With AM05, we obtain for Au2CdSnSeTe3 [Cm, #8] an E_form of -0.2 eV/atom. Calculations on Sc6Zn2CO [Fm-3m, #225] with MS0 yield an E_form of -1.0 eV/atom. Calculations on GePbSi2C3Sn [Cm, #8] with PBEsol+D3(BJ) (remark: doubtful: it includes the strain energy of another functional's geometry) yield an E_form of 0.6 eV/atom. With SCAN+rVV10, we obtain for YAgTe2 [P3m1] an E_form of -1.0 eV/atom.